Calculated properties

TiV4Nb intermetallic (F-43m) by PBEsol (remark: without LO-TO splitting) => highest Γ-point phonon frequency 352 cm-1